cubic Mn₂₃Lu₆(100) surface [#225]
functional: r²SCAN
surface energy σ: 1.62 J/m²

α-B [#166]
functional: HSE
calculated band gap: 2.07 eV
lab value: B (phase not stated): band gap 1.5 eV (approximate)

monoclinic RbCO₂F [#11]
functional: r²SCAN
theoretical density: 2.71 g/cm³
E_hull (compound itself excluded from the hull): 14 meV/atom
energy of cohesion: 4.94 eV/atom

monoclinic RuMg₂NdO₆ [#7]
functional: HSE
remark: 4f levels left out
calculated band gap: 2.55 eV

MnIr5 [C2/m]
functional: r²SCAN
elastic shear modulus: 192 GPa
modulus of elasticity: 478 GPa

tetragonal Bi₂LaO₄Cl(001) surface [#123]
functional: r²SCAN
surface energy σ: 0.37 J/m²

LiNd2RuO6 [P21/c]
functional: r2SCAN+rVV10
theoretical density: 6.91 g/cm³
E_hull (compound itself excluded from the hull): -52 meV/atom

orthorhombic Fe₂BaO₄ [#36]
functional: HSE06 fit to orders, Monte Carlo
remark: classical, and 957 K with the quantum factor
Néel temperature TN from a fit to HSE06 energies of magnetic orderings: 684 K
lab value: Néel temperature 880 K (orthorhombic)